| Crystal | System | Theory | Remark | Result |
|---|---|---|---|---|
| an adlayer of CH3CH(CH2)CH3 on Al-terminated θ-CuAl2(001) | 1.46 nm² cell | r2SCAN+rVV10//rev-vdW-DF2 | not checked against measurements; the surface itself rearranges; at best metastable in rev-vdW-DF2; may be far too high, as forms that rebuild the surface were set aside | mean formation energy per adsorbate at 6.2 per nm², against CH$_4$(g) and H$_2$(g) 3.14 eV |
| CN-covered Ir(211) | in-plane cell area 1.09 nm² | r2SCAN+rVV10//rev-vdW-DF2 | - | average formation energy per adsorbate at a coverage of 0.9 nm⁻², relative to gas-phase CH$_4$, NH$_3$ and H$_2$ 1.70 eV; average formation energy per adsorbate at a coverage of 2.7 nm⁻², relative to gas-phase CH$_4$, NH$_3$ and H$_2$ 1.76 eV; average formation energy per adsorbate at a coverage of 4.6 nm⁻², relative to gas-phase CH$_4$, NH$_3$ and H$_2$ 2.07 eV; average formation energy per adsorbate at a coverage of 5.5 nm⁻², relative to gas-phase CH$_4$, NH$_3$ and H$_2$ 2.15 eV; average formation energy per adsorbate at a coverage of 6.4 nm⁻², relative to gas-phase CH$_4$, NH$_3$ and H$_2$ 2.27 eV; average formation energy per adsorbate at a coverage of 8.2 nm⁻², relative to gas-phase CH$_4$, NH$_3$ and H$_2$ 2.45 eV |
| C/TiSi(210) (atomic adlayer, Si-terminated substrate, b < c < a) | in-plane cell area 0.97 nm² | optB88-vdW//rev-vdW-DF2 | not checked against measurements | mean formation energy per adsorbate at 1.0 per nm², against CH$_4$(g) and H$_2$(g) 1.96 eV |
| an adlayer of atomic I on Si-terminated IrSi(011) (axes b < a < c) | 1.57 nm² cell | RPBE//rev-vdW-DF2 | not checked against measurements; lies above a mixture of thinner and denser layers in rev-vdW-DF2 | ΔE$_f$ per adsorbate at 8.3 nm^-2 vs. I2(g), mean -0.57 eV; ΔE$_f$ per adsorbate at 8.9 nm^-2 vs. I2(g), mean -0.48 eV |